First-principles data

ordered Ti3Te0.5S0.5 [#6] by HSE06 hybrid DFT (remark: doubtful: it includes the strain energy of another functional's geometry) => ΔE relative to the Amm2 ordered structure (0% unlike pairs) 1.546 meV per atom